First-principles data

Formula; Space group; Case; Method; Remark; Highest optical phonon frequency at Γ [cm⁻¹]
Al₃Cu₄; No. 146; -; PET-MAD-S 1.6 (machine-learned potential); without LO-TO splitting; 357
NiAg3Cu4; Pmm2; -; EAM (force field); without LO-TO splitting; 219
Cu₄Pt₅Rh; No. 123; -; PET-OMat-S (machine-learned potential); without LO-TO splitting; 219
CdCl₆Sn; No. 149; -; MACE-MPA-0 (machine-learned potential); without LO-TO splitting; 302
Cu₃Hg₅; No. 123; -; MACE-MPA-0 (machine-learned potential); without LO-TO splitting; 130
Co3Pt8; C2/m; -; EAM (force field); without LO-TO splitting; 226
COTe; R3m; -; optB88-vdW; without LO-TO splitting; 1867
Li₂Mn₂NiO₆; No. 146; -; PET-OMat-S+D3(BJ) (machine-learned potential); without LO-TO splitting; 603
La₂NbO₈Ta; No. 5; -; PBEsol; without LO-TO splitting; 790
C18H8N4O2; P21/c; at 2 GPa; r2SCAN+D3(BJ); without LO-TO splitting; 3238
PdRu₆; No. 166; -; PET-OMAD-S (machine-learned potential); without LO-TO splitting; 242
ordered SnSe₀.₅Te₀.₅; No. 123; fixed Ge₂SeTe cell; PBEsol; without LO-TO splitting; 175
hcp Ru; -; (0001)-plane biaxial strain: +0.8%; GFN1-xTB (tight binding); without LO-TO splitting; 198
BaCa₃Cu₂Ni₆; No. 160; -; MACE-MPA-0 (machine-learned potential); without LO-TO splitting; 198
ZnHg2SSe2; Cmc21; -; PBEsol; without LO-TO splitting; 305
LiBrF6; R-3m; -; PBEsol; without LO-TO splitting; 567